DFT results

Within r2SCAN+rVV10, melt-quenched amorphous hafnium aluminum lanthanum oxide (Al/(Hf+Al+La) = 0.33, La/(Hf+Al+La) = 0.3) (remark: a learned potential made the glass) is found to have a mean Born charge (Al) of 2.82 e, a mean Born charge (Hf) of 4.72 e, a mean Born charge (La) of 4.13 e and a mean Born charge (O) of -2.32 e.
Substitutional Ti on the Te site (Ti_Te) in melt-quenched amorphous TeO2 (average over sites) was studied in HSE06 (remark: this method failed its lab check; a learned potential made the glass; the carrier often lies away from the defect), where its transition level above valence band (+1/0) equals 0.72 eV, its transition level below conduction band (+1/0) equals 3.20 eV, its transition level above valence band (0/-2) equals 2.64 eV and its transition level below conduction band (0/-2) equals 1.29 eV.
amorphous Hf95Si5 oxynitride with 50% N was studied in r2SCAN+rVV10 (remark: a learned potential made the glass; this method failed its lab check; its conductivities tend to be low), where its Allen-Feldman thermal conductivity (600 K) equals 0.993 W/(m K).
Within r2SCAN+rVV10, melt-quenched amorphous aluminum tellurium oxide (Te/(Al+Te) = 0.25) (remark: a learned potential made the glass; this method failed its lab check; its conductivities tend to be low) is found to have a Allen-Feldman thermal conductivity (600 K) of 1.17 W/(m K).
melt-quenched amorphous Si-Zr-Ge-O (cation ratio Si:Zr:Ge = 61:21:18) was studied in r2SCAN+rVV10 (remark: a learned potential made the glass), where its mean Born charge (Ge) equals 3.37 e, its mean Born charge (O) equals -1.78 e, its mean Born charge (Si) equals 3.36 e and its mean Born charge (Zr) equals 4.35 e.
amorphous In38Al25Zn19Sn18 oxide was studied in r2SCAN (remark: a learned potential made the glass), where its static dielectric constant equals 14.948.
Within r2SCAN with HSE06's shift, melt-quenched amorphous Te-As-Ge-Ga (13 at.% As, 12 at.% Ge and 10 at.% Ga, balance Te) (remark: a learned potential made the glass; this method failed a lab check: Tauc gap, between like materials) is found to have a calculated Tauc gap of 0.592 eV.
melt-quenched amorphous SiC9 (mass density 3.235 g cm⁻³) was studied in r2SCAN+rVV10 (remark: a learned potential made the glass), where its Cahill-Pohl minimum thermal conductivity at 300 K equals 1.9 W/(m K), its Cahill-Pohl minimum thermal conductivity at high temperature equals 4.9 W/(m K), its longitudinal speed of sound equals 14.4 km/s and its transverse speed of sound equals 9.00 km/s.
Within r2SCAN+rVV10, melt-quenched amorphous IWO (In:W = 89:11) (remark: a learned potential made the glass) is found to have a mean Born charge (In) of 3.33 e, a mean Born charge (O) of -2.18 e and a mean Born charge (W) of 6.08 e.
Within r2SCAN+rVV10, melt-quenched amorphous Si0.169C0.753N0.078:H (23 at.% H, mass density 2.253 g cm⁻³) (remark: a learned potential made the glass) is found to have a Cahill-Pohl minimum thermal conductivity at 300 K of 1.7 W/(m K), a Cahill-Pohl minimum thermal conductivity at high temperature of 2.8 W/(m K), a longitudinal speed of sound of 9.93 km/s and a transverse speed of sound of 5.66 km/s.
Within r2SCAN+rVV10, melt-quenched amorphous aluminum silicon titanium oxide (Si/(Al+Si+Ti) = 0.22, Ti/(Al+Si+Ti) = 0.18) (remark: a learned potential made the glass) is found to have a Cahill-Pohl minimum thermal conductivity at 300 K of 1.2 W/(m K), a Cahill-Pohl minimum thermal conductivity at high temperature of 1.5 W/(m K), a longitudinal speed of sound of 6.70 km/s and a transverse speed of sound of 3.71 km/s.
Within r2SCAN+rVV10, amorphous Zr50Ti30Bi20 oxide (remark: a learned potential made the glass; this method failed its lab check; its conductivities tend to be low) is found to have a Allen-Feldman thermal conductivity at 300 K of 0.894 W/(m K) and a thermal diffusivity at 300 K of 0.364 mm²/s.